Computed values

- InGaAl2Sb4 (P-4m2): GGA-PBEsol harmonic mean of the directional hole effective masses 0.085 m_e, Voigt–Reuss–Hill shear modulus 26.84 GPa, polycrystalline Young's modulus (Hill) 68.43 GPa, C11 91.85 GPa, C12 22.04 GPa
- MoNi5 (Cmmm): SevenNet-0 (machine-learned potential) (remark: without LO-TO splitting) maximum zone-center phonon frequency (no LO-TO splitting) 279 cm-1